A neutral Bi vacancy in Ge2BiSbTe5 in Cm (36-atom cell, from the pure elements) was studied in DFT (r2SCAN) (remark: doubtful: it includes the strain energy of another functional's geometry), where its formation energy equals 0.95 eV. The (001) surface of rock salt FK (5.3 Å thick film) was studied in SCAN (remark: doubtful: it includes the strain energy of another functional's geometry), where its surface energy equals 0.24 J/m². Pb substituting for Li in Li6CaCl8 in Fm-3m (1 in 12) was studied in optB88-vdW, where its calculated widest gap near the Fermi level equals 3.043 eV and its calculated gap between filled and empty levels equals 0.533 eV. Within DFT (PBEsol), the (0001) surface of ilmenite-type ZnTiO3 in R-3 (18.4 Å film) is found to have a calculated band gap of 3.10 eV. In the lab, bulk ZnTiO3 (R-3) shows a band gap of 3.1 eV.